DFT results

Calculations on a (110) film of InP (about 8 Å thick, with As for the outermost P) with DFT (PBEsol) yield a mean nearest-neighbour distance of 2.540 Å, a thickness between the outermost atoms of 7.019 Å and a minimum distance d<sub>min</sub> from a substitution site to any atom in the rest of the slab of 2.591 Å.